crystal & space group & case & functional & frequency of the lowest Γ-point optical mode (negative values denote imaginary frequencies) [cm⁻¹] \\
\hline
MgSc2Fe intermetallic & P4/mmm & (001)-plane biaxial strain: +2%, cell clamped out of plane & HSE12 & 165.1 \\